{"formula": "Hf3 S2 Se3 Te1", "sg": "Cm", "case": "two-dimensional (2D) nanosheet, 2 monolayers", "xc": "HSE06+D3", "avg. NN distance r_NN [angstrom]": 2.609, "thickness excluding van der Waals radii [angstrom]": 9.969, "mean interlayer spacing ⟨d⟩ [angstrom]": 6.497}
{"formula": "Ag1 Cu3 (1 1 0)", "sg": "P4/mmm", "case": "film 5.7 angstroms in thickness", "xc": "r2SCAN", "avg. NN distance r_NN [angstrom]": 2.495, "vertical distance between the film's topmost and bottommost nuclei [angstrom]": 4.111, "minimum distance between any two atoms [angstrom]": 2.411}
{"formula": "In4 Ta1 Ti5 (1 1 0)", "sg": "P4/mmm", "case": "film 8.3 angstroms in thickness", "xc": "r2SCAN", "avg. NN distance r_NN [angstrom]": 2.877, "vertical distance between the film's topmost and bottommost nuclei [angstrom]": 6.721, "minimum distance between any two atoms [angstrom]": 2.756}
{"formula": "Sc6WSb2", "sg": "P-62m", "case": "(10-10) surface, 13.1 Å film", "xc": "r2SCAN", "avg. NN distance r_NN [angstrom]": 2.864, "vertical distance between the film's topmost and bottommost nuclei [angstrom]": 11.20, "minimum distance between any two atoms [angstrom]": 2.733}
{"formula": "Ag1 Ge2 Hf1 (1 0 1)", "sg": "P4/nmm", "case": "film 10.7 angstroms in thickness", "xc": "r2SCAN", "avg. NN distance r_NN [angstrom]": 2.679, "vertical distance between the film's topmost and bottommost nuclei [angstrom]": 10.41, "minimum distance between any two atoms [angstrom]": 2.599}
{"formula": "MgLaNi2As2", "sg": "P-3m1", "case": "(11-20) surface, 8.2 Å film", "xc": "r2SCAN", "avg. NN distance r_NN [angstrom]": 2.494, "vertical distance between the film's topmost and bottommost nuclei [angstrom]": 6.389, "minimum distance between any two atoms [angstrom]": 2.325}
{"formula": "Ga1 In2 P2 Sb1 (0 1 0)", "sg": "Imm2", "case": "film 6.3 angstroms in thickness", "xc": "HSE06", "avg. NN distance r_NN [angstrom]": 2.482, "vertical distance between the film's topmost and bottommost nuclei [angstrom]": 4.416, "minimum distance between any two atoms [angstrom]": 2.398}
{"formula": "Hf1 N6 Y5 (0 1 0)", "sg": "C2/m", "case": "film 15.2 angstroms in thickness", "xc": "r2SCAN", "avg. NN distance r_NN [angstrom]": 2.292, "vertical distance between the film's topmost and bottommost nuclei [angstrom]": 13.50, "minimum distance between any two atoms [angstrom]": 2.086}